amorphous ternary oxide containing indium and zinc in a mole ratio of 1 to 5, Zn atom (bonded to 4 O; 2.10 Å from the defect) at an O vacancy holding one H (charge +1; as H on metal; the missing O was bonded to 4 Zn; nearest metals Zn at 1.9 Å, Zn at 2.0 Å, Zn at 2.1 Å, Zn at 2.1 Å and Zn at 3.5 Å); DFT-r2SCAN (remark: not checked against measurements; a learned potential made the glass; without the cell's charged background, about 0.2 eV higher per unit of positive charge; with the core hole its sign may differ); initial-state contribution to the Zn 1s binding energy shift from the average over Zn atoms in the defect-free film 0.57 eV; initial-state Zn 1s core-level binding energy shift relative to the same atom in the defect-free structure 0.23 eV